Relaxed structures from a DFT study of a Ge vacancy near the interface of HfO2 on Ge(001)

They can include metastable forms and reference structures, such as a clean host or a free molecule. Learned potentials proposed many of the starting structures, and made any amorphous part.

A periodic cell (Ge175H8Hf74O172, charge +1, net moment 1 μB), relaxed in HSE06:
429
Lattice="11.3521 11.3521 0 -11.3521 11.3521 0 -0.0988 -0.4446 27.7928" pbc="T T T"
Ge -0.263 8.786 0.419
Ge 0.31 2.287 0.5
Ge -5.421 7.922 0.493
Ge 0.382 13.804 0.537
Ge -0.263 20.055 0.473
Ge -3.147 5.481 0.551
Ge 5.806 7.877 0.561
Ge 8.773 11.196 0.646
Ge 2.67 11.383 0.637
Ge -3.256 16.83 0.617
Ge 3.257 4.908 0.682
Ge -8.708 11.269 0.681
Ge -2.579 11.281 0.709
Ge -6.275 14.522 0.687
Ge 5.142 14.572 0.679
Ge 3.339 16.324 0.672
Ge -1.486 6.998 1.657
Ge 7.059 9.726 1.718
Ge -1.553 18.328 1.711
Ge -4.245 9.754 1.751
Ge 4.218 12.713 1.944
Ge 4.252 18.223 1.942
Ge 1.43 3.967 1.95
Ge 4.176 6.772 2.024
Ge 1.297 9.879 1.974
Ge -7.164 12.646 1.958
Ge 1.497 15.428 1.982
Ge 1.282 21.153 2.038
Ge -1.315 1.303 2.086
Ge -1.272 12.725 2.103
Ge -4.472 15.384 2.106
Ge 6.94 15.463 2.071
Ge -0.046 5.553 3.145
Ge -2.827 8.371 3.248
Ge -5.678 11.179 3.23
Ge 5.67 11.192 3.201
Ge -0.07 16.917 3.172
Ge 2.768 8.372 3.268
Ge 8.48 14.064 3.35
Ge -2.909 19.711 3.262
Ge 2.787 19.695 3.286
Ge -2.887 14.066 3.407
Ge 0.03 11.243 3.524
Ge -8.586 13.943 3.482
Ge 2.809 14.008 3.471
Ge 5.644 16.937 3.492
Ge -0.017 22.544 3.543
Ge -5.758 16.816 3.589
Ge -1.45 4.201 4.691
Ge 1.36 6.929 4.657
Ge -7.128 9.813 4.693
Ge -1.445 9.763 4.75
Ge 4.23 9.809 4.67
Ge 7.065 12.591 4.694
Ge -1.446 15.546 4.729
Ge 1.357 18.277 4.676
Ge -4.246 7.038 4.772
Ge 7.051 6.995 4.795
Ge -4.297 12.55 4.763
Ge 4.216 15.477 4.822
Ge -1.528 21.107 4.775
Ge 1.428 12.653 4.918
Ge -9.939 12.603 4.952
Ge -7.17 15.288 4.974
Ge 2.782 5.562 6.146
Ge -5.696 8.446 6.146
Ge -0.003 8.354 6.132
Ge -2.831 11.2 6.147
Ge 5.678 14.037 6.141
Ge 2.773 16.912 6.148
Ge -0.06 19.689 6.107
Ge -0.069 2.764 6.173
Ge -2.841 5.602 6.165
Ge 5.625 8.433 6.168
Ge 2.882 11.205 6.213
Ge 8.445 11.226 6.163
Ge -0.036 14.128 6.197
Ge -2.869 16.932 6.175
Ge -8.429 11.22 6.282
Ge -5.731 13.766 6.434
Ge -4.282 4.153 7.535
Ge -7.156 7.012 7.517
Ge 1.371 21.126 7.519
Ge 1.322 4.238 7.568
Ge -1.454 7.039 7.591
Ge 4.182 7 7.563
Ge 1.4 9.786 7.558
Ge 7.049 9.843 7.597
Ge -4.315 9.906 7.559
Ge -1.467 12.68 7.57
Ge 4.29 12.659 7.609
Ge 9.85 12.687 7.561
Ge -4.289 15.451 7.57
Ge 1.396 15.539 7.606
Ge -1.445 18.339 7.612
Ge -5.766 11.562 8.689
Ge -5.734 5.585 8.916
Ge 5.65 5.589 8.936
Ge -0.017 11.245 8.945
Ge 11.293 11.221 8.905
Ge -2.873 2.784 8.993
Ge -8.57 8.408 8.956
Ge 2.788 8.407 9.021
Ge -2.865 8.509 9.008
Ge 8.516 8.468 8.999
Ge 5.686 11.254 9.044
Ge 2.847 14.11 8.976
Ge -2.807 14.158 9.013
Ge 0.003 16.967 9.015
Ge -0.06 5.649 9.071
Ge 2.657 2.962 9.154
Ge -7.133 9.974 10.153
Ge 1.351 1.285 10.303
Ge -4.32 7.039 10.287
Ge 7.071 7.026 10.324
Ge -4.286 12.736 10.321
Ge 1.408 12.67 10.321
Ge -1.456 4.196 10.429
Ge 4.223 9.834 10.396
Ge 7.116 12.702 10.421
Ge -1.362 15.545 10.43
Ge 4.227 15.565 10.412
Ge 1.375 18.402 10.45
Ge 4.267 4.258 10.478
Ge 1.345 7.065 10.498
Ge -1.411 9.894 10.463
Ge 9.939 9.879 10.468
Ge -5.758 8.485 11.625
Ge -8.528 11.282 11.662
Ge -2.817 17.035 11.725
Ge 0.011 2.754 11.788
Ge -2.887 5.722 11.757
Ge 5.655 8.403 11.763
Ge 2.799 11.285 11.757
Ge -2.823 11.393 11.812
Ge -5.667 14.098 11.806
Ge 0.06 14.064 11.791
Ge 5.671 14.12 11.782
Ge 2.742 16.945 11.845
Ge 2.734 5.645 11.917
Ge 8.598 11.388 11.887
Ge 0.017 19.835 11.939
Ge -0.023 8.51 12.001
Ge -4.372 9.962 12.999
Ge -4.133 4.117 13.107
Ge 7.057 9.946 13.084
Ge -7.216 12.712 13.106
Ge 4.183 12.742 13.143
Ge -4.094 15.47 13.09
Ge -7.166 7.042 13.151
Ge 1.315 4.177 13.278
Ge 4.219 7.049 13.266
Ge -9.848 9.978 13.252
Ge -1.352 12.761 13.321
Ge 1.346 15.524 13.294
Ge -1.428 18.366 13.308
Ge -1.282 1.388 13.408
Ge -1.523 7.071 13.357
Ge 1.476 9.971 13.353
Ge -5.529 5.646 14.314
Ge -5.444 17.019 14.307
Ge -5.895 11.184 14.43
Ge -2.278 3.352 14.542
Ge -0.563 5.148 14.498
Ge -3.318 8.414 14.52
Ge 8.239 8.377 14.497
Ge 5.534 11.241 14.456
Ge -2.276 14.678 14.547
Ge -0.542 16.456 14.513
Ge 2.666 2.599 14.609
Ge -8.198 8.762 14.579
O -4.644 7.19 14.674
O 6.864 7.198 14.698
Ge 3.244 8.849 14.65
Ge 2.663 13.938 14.663
Ge 0.262 11.578 14.812
Ge -10.96 11.522 14.859
O -6.996 9.996 15.241
O 4.389 10.123 15.252
H -5.084 11.883 15.527
O -9.752 12.756 15.539
O 1.497 12.768 15.453
H 6.337 11.951 15.554
O -7.535 14.525 15.727
H -0.092 5.417 15.924
H -0.079 16.706 15.933
O -5.567 5.259 16.041
O -5.422 16.58 16.018
O -3.789 8.947 16.139
O 3.548 14.153 16.141
O 2.505 19.744 16.128
O -2.739 3.11 16.215
O 2.722 8.435 16.211
O 8.137 8.808 16.216
O -2.741 14.383 16.213
O -0.302 22.119 16.235
O 3.149 5.745 16.324
O -0.483 11.036 16.261
O 2.997 16.9 16.326
O -2.934 6.042 16.671
O -2.79 17.271 16.696
Hf 6.717 7.102 16.851
Hf -4.817 7.172 16.87
O -0.025 19.204 17.016
O 5.216 8.229 17.125
O -6.528 7.973 17.305
Hf 4.063 4.386 17.384
O 2.151 10.671 17.425
O -7.089 12.028 17.397
Hf 1.899 18.198 17.398
Hf -3.809 4.274 17.495
Hf 2.129 6.985 17.541
O 0.458 8.089 17.506
O -9.23 10.596 17.512
O 8.151 11.911 17.497
O 4.386 11.985 17.546
O -5.568 14.399 17.484
O 5.815 14.45 17.526
Hf -3.845 15.531 17.469
Hf 3.995 15.707 17.544
O -1.654 8.893 17.558
Hf -7.283 9.797 17.563
O -3.255 11.892 17.578
Hf 2.497 12.646 17.687
Hf 4.111 9.783 17.789
O 2.267 3.267 17.863
O 0.321 5.721 17.881
O -5.32 10.366 17.87
Hf -8.977 12.571 17.878
O 0.336 16.935 17.901
Hf -1.406 6.945 18.016
Hf 8.085 9.872 18.039
Hf 0.191 10.023 17.962
Hf -5.182 12.493 18.034
Hf 0.352 20.983 17.95
Hf -3.291 9.877 18.096
O 6.213 10.42 18.083
Hf 6.3 12.565 18.115
O 2.194 14.644 18.145
Hf -1.423 17.961 18.23
O -5.374 5.633 18.419
O -5.432 17.035 18.353
Hf -1.569 1.457 18.507
O 7.795 7.744 18.531
O -3.745 7.796 18.545
O 0.472 1.179 18.643
O 9.943 10.668 18.622
O 0.436 12.384 18.583
Hf -1.682 12.859 18.623
O -0.888 3.43 18.834
O 2.92 8.324 18.835
O 1.939 19.663 18.848
O 2.872 5.519 18.857
O 8.005 14.037 18.916
O -3.398 14.084 18.949
O -0.917 14.749 18.903
O 2.901 17.016 18.867
O -2.812 5.292 19.006
O -2.995 16.592 18.989
Hf 0.953 4.231 19.072
O -1.521 10.799 19.132
O -1.025 19.663 19.25
Hf 0.861 15.559 19.317
O -7.369 9.871 19.608
O 1.038 10.095 19.838
O 4.31 10.12 19.831
O 2.882 12.47 19.775
O -1.127 7.155 19.941
O -5.676 12.242 19.924
O -8.55 12.429 19.875
O 4.258 15.018 19.911
Hf -4.462 6.48 19.964
O -7.103 15.022 19.952
Hf -4.497 17.83 19.955
O 0.657 21.605 20.02
O 7.995 10.079 20.113
O -3.818 10.262 20.072
O 5.957 12.331 20.051
O -0.996 17.135 20.175
Hf -2.321 3.85 20.412
O -1.38 1.441 20.538
Hf -2.281 15.327 20.479
O -5.378 8.156 20.604
O 6.087 8.191 20.625
Hf 1.037 12.064 20.605
O 1.18 2.979 20.694
Hf -8.958 9.068 20.732
Hf 2.707 9.13 20.738
Hf 9.928 9.677 20.65
O -1.637 12.934 20.664
Hf 0.959 0.934 20.833
Hf 3.41 5.371 20.827
O 1.247 5.546 20.846
Hf -5.72 10.238 20.789
O 1.1 14.091 20.843
Hf 3.457 16.734 20.829
Hf 4.432 13.342 20.935
Hf 6.088 10.289 20.974
Hf -6.944 13.396 21.009
O 1.338 16.645 21.013
Hf -2.176 10.727 21.159
O -3.567 5.235 21.279
O -3.472 16.8 21.35
O 3.293 18.669 21.34
O 5.387 5.741 21.425
O 3.391 7.299 21.368
O -5.978 5.781 21.483
O -0.898 4.621 21.553
Hf -0.338 6.805 21.681
O -1.979 19.519 21.898
O -1.98 8.968 21.969
O 2.048 10.851 22.013
O -0.909 15.326 22.04
Hf -0.474 17.862 22.001
O 0.699 19.596 21.985
O 0.916 8.352 22.073
O -7.299 9.516 22.094
O -9.507 10.8 22.102
O -3.356 14.449 22.116
O -3.108 2.951 22.164
O 4.186 9.494 22.226
O 10.595 10.84 22.24
O -0.414 11.315 22.167
Hf -6.264 7.705 22.416
Hf 5.144 7.707 22.44
O 7.857 11.442 22.414
O -6.1 11.698 22.369
O 5.314 11.684 22.448
O -8.311 13.095 22.438
Hf 0.809 3.981 22.469
O 2.846 4.435 22.533
O -3.198 11.727 22.549
Hf 9.355 12.633 22.51
O 3.171 13.158 22.537
O 5.412 14.41 22.501
O -6.145 14.519 22.626
Hf 1.102 15.163 22.622
O 3.124 15.754 22.582
O 0.198 1.93 22.82
Hf -4.559 4.442 22.825
O -4.741 9.32 22.763
Hf -4.637 15.871 22.764
O 6.691 9.199 22.853
Hf -1.744 13.379 22.888
O -1.847 6.682 23.053
O -4.548 6.722 23.333
Hf 0.553 9.881 23.325
O 6.697 6.643 23.416
Hf -7.919 11.239 23.426
Hf 3.555 11.228 23.405
Hf 0.531 21.06 23.448
O 0.276 13.482 23.542
O 0.715 17.023 23.511
O -1.84 17.663 23.532
O 0.409 5.741 23.599
Hf -3.007 8.312 23.594
Hf 8.333 8.11 23.735
Hf -4.737 11.164 23.921
Hf 3.925 14.549 23.973
Hf -7.749 14.564 23.985
Hf 6.651 11.16 24.055
O -8.974 9.653 24.286
O 2.34 9.797 24.319
O -6.689 7.459 24.384
O 4.564 7.482 24.374
O -1.035 9.102 24.414
O -1.159 3.504 24.541
O 1.592 3.645 24.527
O -2.003 14.745 24.52
O -1.073 20.288 24.464
O -3.494 4.453 24.603
O 9.585 12.386 24.576
O 5.271 16.024 24.611
Hf -1.635 5.543 24.692
O -6.518 10.467 24.738
O -2.028 12.34 24.707
O 1.948 15.018 24.675
O 4.891 10.433 24.805
O -8.671 12.729 24.812
O -4.182 15.922 24.769
Hf 0.573 1.822 24.883
O 4.572 4.721 24.908
O -3.412 9.935 24.925
O 8.009 9.896 24.924
O 7.003 12.981 24.877
O -11.057 11.114 24.992
O 3.134 12.739 24.959
O -4.688 12.903 24.988
O 0.294 11.225 25.095
Hf -2.158 16.687 25.228
Hf 5.921 6.224 25.336
Hf -5.11 6.365 25.281
O -3.096 6.996 25.338
Hf 1.138 13.06 25.306
Hf 1.437 5.678 25.46
Hf 1.393 16.983 25.468
O -3.358 18.349 25.538
Hf -2.746 2.644 25.554
Hf -7.726 8.774 25.613
Hf 3.59 8.827 25.607
Hf -1.605 10.609 25.607
Hf 9.758 10.582 25.622
O 2.183 18.745 25.745
O 2.162 7.444 25.764
Hf -3.113 13.648 25.815
O -0.35 5.837 26.177
O -0.417 16.988 26.166
O -6.033 7.808 26.649
O -0.392 2.187 26.68
O 5.099 7.71 26.741
O -0.181 13.805 26.703
O 2.44 4.767 26.938
H 0.35 8.022 26.909
O 2.63 16.196 26.89
O 8.585 11.728 26.981
O -2.831 15.406 27.037
H 0.388 19.209 27.008
O -2.762 3.879 27.145
O -2.831 11.888 27.073
H -5.868 13.697 27.078
H 5.501 13.747 27.057
O -8.045 9.806 27.304
O 3.306 9.903 27.277
O -4.557 6.058 27.567
O 9.915 9.616 27.596
O -1.481 9.723 27.599
O 1.52 12.195 27.63
O -9.942 11.991 27.749
O -4.717 17.346 27.681

A periodic cell (Ge175H8Hf74O172), relaxed in HSE06:
429
Lattice="11.3521 11.3521 0 -11.3521 11.3521 0 -0.0988 -0.4446 27.7928" pbc="T T T"
Ge -0.272 8.798 0.423
Ge 0.31 2.296 0.506
Ge -5.428 7.938 0.505
Ge 0.393 13.816 0.537
Ge -0.256 20.066 0.492
Ge -3.151 5.493 0.553
Ge 5.805 7.871 0.567
Ge 8.771 11.205 0.645
Ge 2.679 11.394 0.634
Ge -3.252 16.833 0.621
Ge 3.26 4.91 0.69
Ge -8.709 11.28 0.69
Ge -2.588 11.299 0.716
Ge -6.273 14.521 0.7
Ge 5.123 14.619 0.691
Ge 3.321 16.375 0.708
Ge -1.491 7.009 1.662
Ge 7.055 9.732 1.716
Ge -1.553 18.338 1.719
Ge -4.259 9.774 1.772
Ge 4.219 12.734 1.942
Ge 1.434 3.972 1.96
Ge 4.189 6.759 2.041
Ge 1.311 9.88 1.967
Ge -7.168 12.653 1.976
Ge 1.491 15.444 1.997
Ge 4.24 18.286 1.99
Ge -1.33 1.322 2.084
Ge -1.252 12.73 2.097
Ge -4.462 15.384 2.113
Ge 6.928 15.489 2.077
Ge 1.28 21.176 2.061
Ge -0.053 5.559 3.145
Ge 5.665 11.201 3.199
Ge -0.057 16.946 3.187
Ge -2.829 8.386 3.254
Ge 2.772 8.363 3.269
Ge -5.679 11.208 3.271
Ge 8.459 14.078 3.346
Ge -2.919 19.715 3.267
Ge -2.851 14.078 3.4
Ge 2.801 19.79 3.375
Ge 0.046 11.243 3.52
Ge -8.593 13.944 3.502
Ge 2.811 14.022 3.478
Ge 5.64 16.965 3.505
Ge -0.044 22.56 3.544
Ge -5.756 16.791 3.613
Ge -1.488 4.227 4.682
Ge 1.375 6.908 4.662
Ge -1.419 9.757 4.75
Ge 4.232 9.806 4.668
Ge 7.056 12.598 4.697
Ge -1.425 15.563 4.733
Ge 1.364 18.315 4.698
Ge -4.268 7.08 4.785
Ge 9.807 9.765 4.778
Ge -7.152 9.973 4.842
Ge -4.248 12.571 4.758
Ge 4.215 15.496 4.829
Ge -4.299 18.34 4.8
Ge 1.437 12.656 4.92
Ge -10 12.629 4.951
Ge -7.145 15.246 5.014
Ge 0.011 8.335 6.131
Ge -2.801 11.194 6.139
Ge 5.673 14.047 6.145
Ge -0.053 19.731 6.122
Ge -0.115 2.803 6.158
Ge 2.766 5.513 6.158
Ge -2.863 5.629 6.167
Ge 5.617 8.419 6.17
Ge -5.702 8.497 6.178
Ge 2.886 11.2 6.214
Ge 8.432 11.232 6.173
Ge -0.023 14.134 6.201
Ge -2.846 16.943 6.18
Ge 2.778 16.935 6.16
Ge -8.498 11.474 6.478
Ge -5.667 13.717 6.468
Ge -4.288 4.162 7.54
Ge -7.155 7.037 7.532
Ge 1.353 21.186 7.548
Ge 1.337 4.161 7.594
Ge -1.426 7.008 7.598
Ge 4.18 6.965 7.551
Ge 1.411 9.771 7.557
Ge 7.038 9.835 7.596
Ge -4.253 9.895 7.58
Ge -1.448 12.678 7.572
Ge 4.29 12.659 7.611
Ge 9.844 12.688 7.564
Ge -4.258 15.452 7.561
Ge 1.404 15.549 7.611
Ge -1.433 18.36 7.617
Ge -5.659 11.579 8.68
Ge -8.55 13.904 8.752
Ge 5.626 5.529 8.928
Ge -5.735 5.596 8.923
Ge -0.002 11.235 8.944
Ge -2.881 2.785 8.994
Ge 2.79 8.376 9.013
Ge 8.49 8.449 9.007
Ge -8.565 8.451 8.956
Ge -2.821 8.482 9.013
Ge 5.678 11.245 9.047
Ge 11.255 11.222 8.955
Ge 2.852 14.114 8.979
Ge -2.782 14.163 9.017
Ge 0.015 16.985 9.019
Ge -0.041 5.595 9.054
Ge -7.109 10.025 10.131
Ge 1.336 1.331 10.272
Ge 4.195 4.066 10.3
Ge -4.31 7.043 10.291
Ge 7.042 6.987 10.31
Ge -4.23 12.725 10.344
Ge 1.418 12.666 10.321
Ge -1.46 4.186 10.437
Ge 4.217 9.812 10.389
Ge 7.108 12.699 10.421
Ge -1.344 15.552 10.43
Ge 4.229 15.57 10.419
Ge 1.386 18.426 10.447
Ge 1.355 7.016 10.483
Ge -1.379 9.871 10.469
Ge 9.902 9.864 10.479
Ge -5.752 8.506 11.607
Ge -8.555 11.301 11.627
Ge -2.823 17.026 11.717
Ge -0.004 2.718 11.78
Ge 2.76 5.531 11.822
Ge -2.889 5.713 11.76
Ge 5.639 8.37 11.754
Ge 2.802 11.271 11.754
Ge -2.785 11.371 11.824
Ge -5.679 14.085 11.761
Ge 0.072 14.064 11.791
Ge 5.669 14.116 11.789
Ge 2.743 16.958 11.844
Ge 8.576 11.379 11.897
Ge 0.008 19.838 11.939
Ge 0.002 8.473 11.995
Ge -4.361 9.962 13.002
Ge -4.132 4.109 13.118
Ge -7.155 7.056 13.14
Ge 7.036 9.925 13.071
Ge -7.219 12.702 13.084
Ge 4.183 12.729 13.145
Ge -4.112 15.456 13.067
Ge 4.19 6.983 13.218
Ge -9.843 9.983 13.237
Ge 1.31 4.151 13.25
Ge 1.478 9.955 13.348
Ge -1.336 12.755 13.324
Ge 1.352 15.527 13.294
Ge -1.434 18.36 13.299
Ge -1.295 1.379 13.41
Ge -1.518 7.058 13.357
Ge -5.531 5.645 14.313
Ge -5.45 17.007 14.296
Ge -5.899 11.186 14.418
Ge -2.274 3.339 14.549
Ge -0.551 5.132 14.487
Ge -3.312 8.409 14.521
Ge 8.228 8.367 14.486
Ge 5.525 11.213 14.452
Ge -2.29 14.667 14.531
Ge -0.553 16.447 14.502
Ge 2.665 2.587 14.595
Ge -8.202 8.764 14.571
Ge 3.239 8.81 14.63
O -4.635 7.181 14.682
O 6.853 7.189 14.694
Ge 2.667 13.935 14.661
Ge -10.965 11.513 14.85
Ge 0.272 11.571 14.814
O -6.993 9.992 15.24
O 4.388 10.083 15.243
H -5.095 11.886 15.523
O -9.752 12.743 15.537
O 1.508 12.76 15.461
H 6.33 11.91 15.558
O -7.551 14.506 15.738
H -0.088 5.403 15.915
H -0.095 16.7 15.922
O -5.574 5.26 16.044
O -5.425 16.571 16.012
O -3.787 8.942 16.144
O 3.55 14.152 16.142
O 2.511 19.742 16.128
O -2.725 3.108 16.231
O 2.718 8.417 16.2
O 8.127 8.801 16.209
O -2.751 14.383 16.202
O -0.298 22.105 16.231
O 3.144 5.734 16.323
O -0.478 11.032 16.263
O 2.994 16.897 16.326
O -2.935 6.038 16.679
O -2.792 17.267 16.697
Hf 6.714 7.094 16.842
Hf -4.815 7.168 16.87
O -0.026 19.198 17.014
O 5.207 8.21 17.135
O -6.527 7.966 17.312
Hf 4.058 4.376 17.379
O 2.15 10.664 17.423
O -7.092 12.018 17.392
Hf 1.897 18.196 17.395
Hf -3.807 4.269 17.498
Hf 2.125 6.977 17.538
O 0.456 8.085 17.503
O -9.232 10.589 17.516
O 8.148 11.908 17.494
O 4.384 11.976 17.534
O -5.569 14.392 17.484
O 5.817 14.444 17.524
Hf -3.847 15.526 17.466
Hf 3.999 15.707 17.539
O -1.653 8.89 17.564
Hf -7.286 9.79 17.554
O -3.255 11.888 17.579
Hf 2.497 12.642 17.677
Hf 4.107 9.771 17.777
O 2.262 3.265 17.869
O 0.318 5.719 17.886
O -5.321 10.357 17.876
Hf -8.983 12.568 17.857
O 0.336 16.932 17.905
Hf 0.347 20.98 17.945
Hf -1.408 6.942 18.019
Hf 8.083 9.865 18.03
Hf 0.192 10.018 17.962
Hf -5.186 12.485 18.024
Hf -3.292 9.873 18.097
O 6.211 10.41 18.07
Hf 6.295 12.556 18.106
O 2.199 14.639 18.148
Hf -1.425 17.957 18.229
O -5.429 17.025 18.35
O -5.375 5.627 18.424
Hf -1.573 1.457 18.504
O 7.793 7.74 18.527
O -3.744 7.792 18.549
O 0.469 1.177 18.636
O 9.939 10.667 18.616
O 0.439 12.381 18.583
Hf -1.681 12.856 18.624
O -0.89 3.428 18.841
O 2.913 8.319 18.832
O 1.934 19.656 18.849
O 2.87 5.516 18.858
O 8.005 14.033 18.922
O -3.393 14.083 18.947
O -0.912 14.745 18.905
O 2.901 17.011 18.867
O -2.813 5.289 19.011
O -2.992 16.588 18.987
Hf 0.951 4.23 19.076
O -1.52 10.798 19.133
O -1.033 19.663 19.246
Hf 0.867 15.556 19.316
O -7.373 9.867 19.603
O 1.038 10.092 19.839
O 4.31 10.112 19.822
O 2.888 12.468 19.773
O -1.126 7.152 19.945
O -5.677 12.241 19.916
O -8.553 12.431 19.863
O 4.262 15.018 19.914
Hf -4.498 17.825 19.949
Hf -4.462 6.477 19.966
O 5.953 12.323 20.042
O -7.104 15.022 19.951
O 0.652 21.603 20.016
O 7.99 10.076 20.106
O -3.815 10.26 20.075
O -0.997 17.135 20.178
Hf -2.321 3.849 20.415
O -1.375 1.43 20.537
Hf -2.279 15.324 20.479
O -5.378 8.155 20.605
O 6.086 8.186 20.623
Hf 9.923 9.68 20.646
Hf 1.046 12.064 20.602
O 1.178 2.978 20.697
Hf -8.959 9.066 20.729
Hf 2.709 9.128 20.734
O -1.638 12.932 20.665
Hf 0.961 0.932 20.823
Hf 3.409 5.37 20.827
O 1.246 5.546 20.85
Hf -5.723 10.235 20.778
O 1.104 14.089 20.847
Hf 3.459 16.734 20.829
Hf 4.436 13.341 20.935
Hf 6.083 10.284 20.967
Hf -6.946 13.393 21
O 1.34 16.644 21.014
Hf -2.173 10.727 21.16
O -3.564 5.237 21.285
O -3.476 16.795 21.347
O 3.295 18.669 21.341
O 5.385 5.739 21.425
O 3.39 7.298 21.37
O -5.976 5.781 21.487
O -0.898 4.62 21.559
Hf -0.337 6.805 21.686
O -1.975 19.52 21.896
O -1.978 8.969 21.974
O 2.052 10.849 22.012
O -0.905 15.322 22.04
Hf -0.471 17.86 22.001
O 0.704 19.593 21.987
O 0.914 8.353 22.079
O -7.296 9.515 22.09
O -9.506 10.799 22.095
O -3.352 14.447 22.12
O -3.105 2.949 22.163
O 4.19 9.493 22.22
O 10.596 10.836 22.242
O -0.411 11.32 22.17
Hf -6.261 7.706 22.419
Hf 5.147 7.703 22.439
O 7.864 11.439 22.413
O -6.097 11.696 22.361
O 5.319 11.683 22.443
O -8.309 13.093 22.432
Hf 0.808 3.98 22.473
O 2.846 4.432 22.532
Hf 9.361 12.632 22.511
O 3.175 13.158 22.536
O 5.418 14.41 22.504
O -3.194 11.727 22.55
O -6.144 14.516 22.619
Hf 1.107 15.163 22.627
O 3.127 15.752 22.582
O 0.2 1.929 22.823
Hf -4.556 4.444 22.831
O 6.694 9.194 22.849
O -4.738 9.317 22.766
Hf -4.638 15.867 22.765
Hf -1.737 13.38 22.891
O -1.844 6.684 23.061
O -4.548 6.722 23.34
Hf 0.554 9.885 23.33
O 6.699 6.637 23.416
Hf -7.917 11.239 23.42
Hf 3.56 11.228 23.402
Hf 0.532 21.059 23.447
O 0.715 17.019 23.513
O -1.84 17.662 23.53
O 0.411 5.739 23.602
Hf -3.005 8.314 23.599
O 0.282 13.487 23.551
Hf 8.335 8.11 23.732
Hf -4.736 11.165 23.916
Hf 3.931 14.549 23.975
Hf -7.747 14.561 23.981
Hf 6.657 11.16 24.051
O -8.972 9.658 24.281
O 2.342 9.803 24.321
O -6.686 7.467 24.388
O 4.572 7.486 24.375
O -1.036 9.11 24.419
O -1.155 3.502 24.545
O 1.595 3.644 24.531
O -1.998 14.75 24.521
O -1.07 20.286 24.463
O -3.488 4.447 24.602
O 9.592 12.385 24.577
O 5.272 16.028 24.616
Hf -1.634 5.541 24.698
O -6.518 10.47 24.735
O -2.033 12.347 24.71
O 1.962 15.024 24.687
O 4.897 10.431 24.799
O -8.668 12.728 24.807
O -4.18 15.915 24.773
Hf 0.574 1.82 24.887
O 4.577 4.721 24.898
O -3.413 9.939 24.927
O 8.013 9.895 24.921
O 7.011 12.979 24.874
O -11.053 11.111 24.994
O 3.144 12.741 24.957
O -4.695 12.906 24.978
O 0.292 11.231 25.102
Hf -2.155 16.689 25.23
Hf 5.924 6.223 25.339
Hf -5.115 6.372 25.29
O -3.098 6.996 25.343
Hf 1.148 13.062 25.316
Hf 1.441 5.678 25.465
Hf 1.395 16.99 25.474
O -3.359 18.35 25.534
Hf -2.739 2.64 25.563
Hf -7.728 8.784 25.617
Hf 3.594 8.828 25.608
Hf -1.609 10.618 25.613
Hf 9.763 10.579 25.625
O 2.18 18.756 25.731
O 2.163 7.447 25.755
Hf -3.125 13.66 25.81
O -0.347 5.835 26.18
O -0.417 17 26.166
O -0.394 2.189 26.681
O 5.09 7.701 26.747
O -6.041 7.816 26.658
O -0.163 13.824 26.703
O 2.453 4.779 26.941
H 0.326 8.03 26.907
O 2.621 16.235 26.918
O 8.585 11.731 26.973
O -2.827 15.411 27.037
H 0.399 19.218 27.029
O -2.77 3.889 27.144
O -2.839 11.902 27.073
H -5.871 13.693 27.088
H 5.47 13.81 27.059
O -8.059 9.815 27.303
O 3.315 9.916 27.269
O -4.567 6.069 27.573
O 9.923 9.626 27.601
O -1.494 9.736 27.603
O 1.534 12.21 27.622
O -4.71 17.349 27.677
O -9.941 12.002 27.752
